DFT results

We ran ωB97M(2) with measured sublimation enthalpies and rev-vdW-DF2's formation energy of the solid on the reaction MoCl4(g) + 6 SiH2I2(g) → MoSi2(s) + SiCl4(g) + 3 SiI4(g) + 6 H2(g) (remark: the same calculation in ωB97M-V missed its lab check) and found that its heat of reaction at 298 K (ΔH) is -5.22 eV.

We ran HSE06 (partly with r2SCAN force constants) + T-matrix and Boltzmann transport on Al on Hf's site in monoclinic HfO2 (P21/c) (charge +1, no free-carrier scattering, 1e20 defects/cm³, averaged over directions) (remark: the same calculation in r2SCAN missed its lab check on dopants that give free carriers; the defect's scattering is probably a little low; the host's anharmonic force constants fit less well than usual; rough, as a distortion around the defect is nearly unstable) and found that its lattice thermal conductivity at 300 K with a boundary scattering length of 20 nm is 4.40 W/(m K), its lattice thermal conductivity at 300 K with a boundary scattering length of 100 nm is 6.16 W/(m K) and its lattice thermal conductivity at 300 K with a boundary scattering length of 1000 nm is 8.16 W/(m K).

When a Cl atom (in Cl5Ta; bonded to Ta; Cl-Ta 2.26 Å) of reacted TaCl5 (inserted into a surface Si-O bond) on dried amorphous SiO2, with strained, exposed Si and 1.4 free OH per nm² (coverage 0.69 per nm²) is calculated with r2SCAN ΔSCF on r2SCAN+rVV10 geometries (remark: not checked against measurements; one small patch, and a learned potential made the glass; the surface is metastable, as it has a lower form; other products may be lower), the ΔBE(Cl 2p3/2) relative to the site-averaged value for Cl bonded to Ta in gas-phase TaCl5 is -0.67 eV, the initial-state part of the Cl 2p3/2 shift (relative to Cl bonded to Ta in gaseous TaCl5, the mean over its unlike such atoms) is 0.07 eV and the final-state (screening) part of the Cl 2p3/2 shift (relative to Cl bonded to Ta in gaseous TaCl5, the mean over its unlike such atoms) is -0.74 eV.

When an interstitial helium atom in tantalum mononitride (TaN) (P-6m2, No. 187) (energetically preferred site, He with 3 N and 6 Ta neighbors) is calculated with DFT-r2SCAN, the partial charge on helium from Bader analysis is -0.16 e and the He Bader volume is 3.0 Å^3.

We ran PBEsol at r2SCAN's lattice on carbon incorporated on the aluminum sublattice next to calcium incorporated on the aluminum sublattice in α-aluminum oxide (R-3c, No. 167) (C1 geometry, q = -2) and found that its shortest C–O bond length at the defect is 1.315 Å.

We ran r2SCAN+rVV10 on wz-AlN with a cation-site Sc concentration of 50% ((0001) film, εxx = εyy = 0%, single SQS cell (Al24Sc24N48), lowest unconstrained switching pathway found, 48 f.u. switched) (remark: not checked against measurements) and found that its energy barrier to polarisation reversal, ΔEb is 37.8 meV per formula unit.

When the reaction Mo(MeCp)(CO)2(NO) → Mo(MeCp)(CO)(NO)* + CO (Mo(MeCp)(CO)2(NO) = dicarbonyl(methylcyclopentadienyl)(nitrosyl)molybdenum) on β-Si3N4(0001) with 6.0 OH/nm² and 6.0 NH/nm² (surface cell area 1.50 nm²) is calculated with HSE06-D3(BJ)//r2SCAN+rVV10 (remark: not checked against measurements; the slab has a lower form), the E(adsorbed products) − E(separated reactants) is 0.49 eV, the reaction energy between isolated reactants and isolated products is 0.58 eV and the E_des of the gaseous product is 0.09 eV.

We ran scalar-relativistic MP2 on an isolated neutral Li–In atom pair (lowest electronic state found, classical scattering, repulsive part of the potential, vs. center-of-mass energy) (remark: not checked against measurements) and found that its momentum-transfer cross section at 100 eV is 2.17 Å², its momentum-transfer cross section at 300 eV is 1.12 Å², its momentum-transfer cross section at 1000 eV is 0.472 Å² and its momentum-transfer cross section at 3000 eV is 0.189 Å².